Computed values

Task: estimate the r²SCAN+rVV10 result for Cu₂LaCa₂Ge₂ (space group R-3m).
Answer: imaginary part of the interband dielectric function at 0.5 eV 27, imaginary part of the interband dielectric function at 0.75 eV 34, imaginary part of the interband dielectric function at 1 eV 27, imaginary part of the interband dielectric function at 1.25 eV 16, imaginary part of the interband dielectric function at 1.5 eV 14 and imaginary part of the interband dielectric function at 2 eV 10